First-principles data

PBEsol+DMFT run on Ni2CuIn3 (space group P-3m1) finished: largest long-lived d-shell local moment in the paramagnetic state = 0.041 Bohr magnetons, maximum instantaneous local moment of a d shell = 0.918 Bohr magnetons, quasiparticle mass enhancement factor m*/mb = 1.165
PET-OMat-S (machine-learned potential) run on W₂IrPt (space group Pmm2, No. 25) finished: atomic volume = 15.3 Å³/atom
PBEsol run on K₂TeS₂ (space group Cmc2₁, No. 36) finished: hole effective mass (harmonic mean over directions) = 0.488 m₀, Hill shear modulus = 12.50 GPa, Young's modulus E in the Hill approximation = 31.46 GPa, ν (Hill average) = 0.259, polycrystalline longitudinal sound velocity = 3.457 km/s
SevenNet-l3i5 (machine-learned potential) run on Cd₂SiGePSbAs₂ (space group P1, No. 1) finished: bulk modulus B = 51 GPa